Be<sub>2</sub>Ni<sub>3</sub> (space group #123) by PBEsol → ρ 7.20 g/cm3, D(E<sub>F</sub>) 0.44 per eV per atom
W<sub>12</sub>In<sub>11</sub>MnO<sub>48</sub> (space group #65) by r²SCAN+U → ρ 8.23 g/cm3, energy above the lowest-energy combination of other phases 15 meV per atom